[RPBE//r2SCAN+rVV10] bare Cu(111) surface, reaction Hf(MeCp)2Me(OMe) → C14H19HfO* + H* (by C-H scission; Hf(MeCp)2Me(OMe) = methoxo(methyl)bis(methylcyclopentadienyl)hafnium), 1.48 nm² cell (remark: not checked against measurements): ΔE_rxn (separated reactants → adsorbed products, surface annealed) = 1.83 eV
[BEEF-vdW on rescaled rev-vdW-DF2 geometries] single Br impurity on a lattice site in the uppermost plane of the stepped (321) surface of Mo, Br relaxes off the site (remark: the same calculation in rev-vdW-DF2 missed its lab check on pure metals): ΔE for host + HBr(g) → host with Br replacing one Mo + ½ H₂(g) + Mo(s) = -2.12 eV, ΔE_seg (this site minus the equivalent site at 4.0 Å depth) = -6.01 eV
[r2SCAN+rVV10] oxygen-deficient Ga-doped rutile TiO₂ (2 Ti-site Ga and 1 O vacancy in 8 f.u.), lowest arrangement found, (110) film at -2% biaxial strain, space group Cm (remark: not checked against measurements; for one orientation of the dopants): total-energy difference (strained minus stress-free cell) = 43.0 meV per formula unit, in-plane stress (σxx + σyy)/2 (tensile positive) = -11.3 GPa
[ωB97M-V//ωB97X-D3(BJ)] gas-phase ion-pair formation e⁻ + SH(NEt2) → S(NEt2)⁺ + H⁻ + e⁻ (remark: not checked against measurements): thermochemical threshold Eth(0 K) = 9.57 eV
[r2SCAN+rVV10] acetone adsorbed on hydroxylated monoclinic ZrO2(-111), with 4.5 bridging OH per nm², coverage 0.75 per nm², intact (remark: a bond of the surface opens): shortest bond from adsorbate O to surface Zr = 2.03 angstrom, shortest bond from adsorbate C to surface O = 1.48 angstrom, maximum change in C–O bond length upon adsorption = 0.165 angstrom, largest C-C bond length change upon adsorption = 0.014 angstrom
[DFT-r2SCAN] near-interface oxygen vacancy in a-SiO₂/a-InGaZnO₄, structural model 2, 1.8 Å into the amorphous SiO2 from interface 1, total charge +1, reaction: among the atoms of Si-H-Si, a step that breaks In-O, In-O, Zn-O, O-Si and Si-H and forms In-O, In-O, Si-Si and O-H (remark: one path at one site in one model; a more direct path may be much lower; more than one step, with one saddle converged; not checked against measurements): activation energy of the forward reaction = 3.50 eV
[RPBE] SiH₂ on clean NiSi(010) (Pnma setting, b the shortest axis), coverage 0.89 per nm², intact (remark: not checked against measurements; the thin slab distorts; the surface is metastable, as it has a lower form; at best metastable, as a reacted form is lower in r2SCAN+rVV10; a bond of the surface opens): adsorption energy (negative if bound) = -3.09 eV
[scalar-relativistic CCSD(T)] pair of neutral F and Cd atoms in vacuum, lowest electronic state found, spin-unrestricted (remark: unlike r2SCAN's): net number of unpaired electrons at 0.25 Å = 1, net number of unpaired electrons at 0.3 Å = 1
[scalar-relativistic CCSD(T)] pair of neutral H and Cl atoms in vacuum, lowest electronic state found, relative to the separate atoms (remark: not checked against measurements): interaction potential at an internuclear distance of 0.25 Å = 285.2 eV, interaction potential at an internuclear distance of 0.3 Å = 202.2 eV, interaction potential at an internuclear distance of 0.35 Å = 147.8 eV, interaction potential at an internuclear distance of 0.4 Å = 109.3 eV, interaction potential at an internuclear distance of 0.45 Å = 80.82 eV, interaction potential at an internuclear distance of 0.5 Å = 59.44 eV
[rev-vdW-DF2 on r2SCAN+rVV10 geometries] one Ni atom on a free-standing trigonal-prismatic (1H) MoSe₂ monolayer lacking one Se atom in the upper face and the Se atom directly beneath it (remark: not checked against measurements; the top is a crossing of two electronic states): through-sheet diffusion barrier from where the atom lands = 1.38 eV
[detailed balance with unit sticking on optB88-vdW//rev-vdW-DF2] Al-terminated γ-TiAl(110) surface with adsorbed Al(N(CH₃)₂)I2 (remark: the same calculation in rev-vdW-DF2 missed its lab check on binding energies; some starts fell apart, so it may be short-lived): log₁₀ of the desorption rate coefficient in s⁻¹ at 200 °C = -8.3, log₁₀ of the desorption rate coefficient in s⁻¹ at 300 °C = -3.7, log₁₀ of the desorption rate coefficient in s⁻¹ at 400 °C = -0.4
[ωB97M-V//ωB97X-D3(BJ)] gas-phase dissociation Sn(allyl)Cl3⁺ (rearranged) → Sn(allyl)Cl2 + Cl⁺ (remark: not checked against measurements): 0 K dissociation energy = 7.60 eV